DFT results

Compound  Case  Functional  Remark  Result
β-Si₃N₄(101̄0) with 4.5 NH₂/nm² and 4.5 NH/nm²  band of the free N-H stretch of hydrogen-bonded NH2 bonded to Hf and Si (one mode per cell) at the reacting site after the step N-H* + HfCl4 → N-HfCl3* + HCl, lateral cell size 1.3 nm²  rev-vdW-DF2  the product may have lower forms  mean length of the stretching bonds 1.028 Å
a-Ga-Zn-O (cation ratio Ga:Zn = 1:2)  O atom (bonded to 1 Ga and 3 Zn; 2.86 Å from the defect) at an O vacancy with one H 3.9 Å away (charge -1; as H on metal; the missing O was bonded to 1 Ga and 3 Zn; the metals nearest to the vacant site are Zn at 1.5 Å, Zn at 1.6 Å, Zn at 1.8 Å, Zn at 2.0 Å and Zn at 3.3 Å)  LAK on r²SCAN geometries  such values missed their lab check; a learned potential made the glass; metals trap two of the electrons, and in HSE06 such forms are almost never as stable as charge +1  quadrupole coupling C_Q of ¹⁷O 3.72 MHz
CuI + SiHCl₃ → Cu(SiCl₃) + HI (silylation, gas phase)  -  ωB97M-V//ωB97X-D3(BJ)  -  Eckart tunneling factor at the highest transition state (100 °C) 1; Eckart tunneling factor at the highest transition state (200 °C) 1; Eckart tunneling factor at the highest transition state (300 °C) 1; Eckart tunneling factor at the highest transition state (400 °C) 1
a-Ga-Zn-O (cation ratio Ga:Zn = 5:1)  O atom (bonded to 3 Ga at 1.82 to 1.99 Å), pristine structure from quench run 6  r²SCAN with semicore states  such values missed their lab check; a learned potential made the glass; the sign means little, as η is near 1  quadrupole coupling C_Q of ¹⁷O 4.25 MHz
wurtzite GaN co-doped with Mg (12.5% of cation sites) and Sn (12.5% of cation sites)  σ = 0, Ga₃₆Mg₆Sn₆N₄₈ SQS (one configuration), homogeneous P reversal, wurtzite → h-BN-like → inverted wurtzite  DFT-r2SCAN  the same calculation in r2SCAN+rVV10 missed its lab check; real films switch at far lower fields  intrinsic coercive field from the path's steepest slope (forward) 33.2 MV/cm; intrinsic coercive field from the path's steepest slope (backward) 33.2 MV/cm
bixbyite In₂O₃  interstitial nitrogen atom, net magnetization 2 μB (q = +1), 1 μB (q = 0)  HISS  the host also self-traps holes; such values missed their lab check  emission width at 0 K (hole capture at charge 0) 0.53 eV
silicon (001) (clean, 2x1 reconstruction)  band of the rock of GeH2 bonded to Ge (mixed with the rock of GeH2 bonded to two Ge; one mode per cell) at the reacting site after the step Ge2H6(g) → Ge2H5* + H* (at neighbouring atoms of two dimers in one row (bare Si and bare Ge)), lateral cell size 2.4 nm²  rev-vdW-DF2  the product may have lower forms  harmonic wavenumber 396 cm-1
reaction N2H4* → 2 NH2* on Rh(111) precovered with 1.3 hfac per nm²  1.57 nm² cell, hfac: hexafluoroacetylacetonate  harmonic transition-state theory on rev-vdW-DF2  this method missed its lab check on clean surfaces' barriers  log10 of the forward rate constant in s⁻¹ (200 °C) 8.3; log10 of the forward rate constant in s⁻¹ (300 °C) 9.3; log10 of the forward rate constant in s⁻¹ (400 °C) 10.0; log10 of the backward rate constant in s⁻¹ (300 °C, per site at unit coverages) -1.4